{"formula": "otherwise H-covered Si(110)", "case": "reaction SiH2Cl2(g) → SiH2Cl* + Cl* (dissociative adsorption) at two bonded surface atoms (bare Si and bare Si), 1.25 nm² cell", "xc": "transition-state theory on r2SCAN+rVV10", "remark": "this method missed its lab check on barriers", "log10 of the rate constant in s⁻¹ from the adsorbed state at 800 °C": 11.5, "log10 of the rate constant in s⁻¹ from the adsorbed state at 1000 °C": 11.5}
{"formula": "amorphous SiO2 with a surface Si-CH3 density of 4.1 nm⁻²", "case": "etch step (*O)2Si(CH3)2 + HF(g) + NH3(g) → (*O)2SiF(CH3) + CH4(g) + NH3(g) (HF replacing CH3, with NH3 as the proton's relay), at the Si that starts bonded to O at 1.64, O at 1.65, C at 1.84 and C at 1.85 Å, whose 1.84 Å bond breaks, 1.45 nm² cell", "xc": "transition-state theory on HSE06-D3(BJ)//r2SCAN+rVV10 with a ωB97M-V cluster correction", "remark": "r2SCAN+rVV10 missed its lab check on barriers; a higher saddle may lie on the way; may include the release of crowding strain; one patch of a glass that a learned potential made; one site of one small amorphous model", "log10 of the rate constant in s⁻¹ for reaction from the adsorbed state at 25 °C": -14.5, "log10 of the rate constant in s⁻¹ for reaction from the adsorbed state at 250 °C": -3.6, "log10 of the rate constant in s⁻¹ for reaction from the adsorbed state at 600 °C": 2.2}
{"formula": "2×1-reconstructed clean Si(001) surface at −1.5% biaxial in-plane strain", "case": "reaction Ge (adatom) + Si (top layer) → Ge (top layer) + Si (adatom) (an adatom's exchange into the top layer), 2.29 nm² cell", "xc": "transition-state theory on RPBE//r2SCAN+rVV10", "remark": "not checked against measurements; a bare dimer is flat rather than buckled in some state; a spin crossing wasn't calculated; its electronic state is in doubt", "log k (base 10, s⁻¹), 400 °C": 3.7, "log k (base 10, s⁻¹), 600 °C": 5.8, "log k (base 10, s⁻¹), 800 °C": 7.2, "log k (base 10, s⁻¹), 1000 °C": 8.1}
{"formula": "strained Si0.75Ge0.25(001)-(2×1):H, lattice-matched in plane to Si (strain −1.0%)", "case": "reaction SiCl2(g) + H* → SiHCl2* (insertion in a surface bond) at a surface Si atom, 2.36 nm² cell", "xc": "transition-state theory on HSE06-D3(BJ)//r2SCAN+rVV10", "remark": "not checked against measurements; one random arrangement of the alloy", "log10 of the rate constant in s⁻¹ from the adsorbed state at 800 °C": 8.7, "log10 of the rate constant in s⁻¹ from the adsorbed state at 1000 °C": 9.3}
{"formula": "Ge(100)-(2×1) with OH-Ge-Ge-H dimers, all oriented the same way along the row", "case": "reaction O-H* + GaMe3 → O-GaMe2* + CH4 (first ligand exchange), 1.28 nm² cell", "xc": "transition-state theory on ωB97M-V//r2SCAN+rVV10", "remark": "r2SCAN+rVV10 missed its lab check on barriers", "log10 of the rate constant in s⁻¹ from the adsorbed state at 400 °C": 4.5}